{"compound": "polar o-phase (Pca21) HfO2 (011) film with 16 layers of metal ions and vacuum on both sides", "system": "polar axis [001], no adsorbates, faces labeled by the initial (as-cut) polarization direction", "method": "r2SCAN+rVV10", "remark": "this method missed its lab check; the film left that phase as it relaxed, and what it became depends on the search; the phase may yet survive in DFT; a lower form may have been missed", "percentage change from bulk in the separation of cation layers 13 and 14 (labelled from the positively polarised face) [%]": -27.9, "percentage change from bulk in the separation of cation layers 14 and 15 (labelled from the positively polarised face) [%]": 40.2, "percentage change from bulk in the separation of cation layers 15 and 16 (labelled from the positively polarised face) [%]": -36.3}